Simulation summary

* low-density a-InGaZnO4 model with ρ = 4.75 g·cm⁻³, In atom (bonded to 6 O at 2.08 to 2.54 Å), non-defective cell, melt-quench realization 4: HSE06 on r2SCAN geometries (remark: such values missed their lab check, which had only other elements; a learned potential made the glass) indium-115 quadrupolar coupling C_Q -164 MHz
* a-InGaZnO (In:Ga:Zn = 4:1:1), In atom (bonded to 6 O; 3.36 Å from the defect) at interstitial H (charge -1; as H on metal; nearest metals Zn at 1.8 Å, In at 1.8 Å, In at 2.8 Å, Ga at 2.9 Å and In at 3.0 Å): LAK on r2SCAN geometries (remark: such values missed their lab check, which had only other elements; a learned potential made the glass; usually not the lowest form at this charge) indium-115 quadrupolar coupling C_Q 70 MHz
* amorphous In-Ga oxide (In:Ga = 3:1), In atom (bonded to 5 O at 2.13 to 2.20 Å), defect-free, quenched sample 1: DFT (r2SCAN) (remark: such values missed their lab check, which had only other elements; a learned potential made the glass) indium-115 quadrupolar coupling C_Q 163 MHz, EFG tensor asymmetry 0.62
* a-InGaZnO (In:Ga:Zn = 2:2:1), In atom (bonded to 6 O; 2.49 Å from the defect) at interstitial H (charge +1; as a hydroxyl; nearest metals Ga at 2.4 Å, In at 2.5 Å, Zn at 2.8 Å, Ga at 2.9 Å and In at 3.4 Å): HSE06 on r2SCAN geometries (remark: such values missed their lab check, which had only other elements; a learned potential made the glass) indium-115 quadrupolar coupling C_Q 313 MHz